DFT results

Q: What does HSE06 give for O replacing C paired with Ti replacing Si (OC–TiSi) in 4H-SiC (4H polytype, charge -1, spin 1/2, on the hexagonal site of C and the quasi-cubic site of Si, about Cs symmetry, nucleus: C with 3 Si at 1.84 to 1.85 Å and 1 Ti at 2.07 Å, 2.07 Å from the atom with the most spin, mean of 2 alike)?
A: The isotropic HFCC for ¹³C is -10.5 MHz, the ¹³C anisotropic hyperfine parameter b (A∥ = a + 2b) is -1.15 MHz, the Voronoi atomic spin population ρ is 0.013 electrons, the net s-electron spin within the atom's projector augmented-wave sphere is -0.002 electrons and the spin-up minus spin-down p occupation in the atom's PAW sphere is -0.005 electrons.